Calculated properties

LDA gives the (11-20) face of sodium silver iodide Na4AgI5 (No. 166) (t_film = 6.7 Å) a conduction band minimum below the vacuum level of 2.7 eV.